linear response in PBEsol gives tetragonal RuTa4P (No. 124) an electron-phonon coupling λ of 1.57.

linear response in PBEsol gives cubic RhMgSrH6 (No. 216) an electron-phonon coupling λ of 2.36.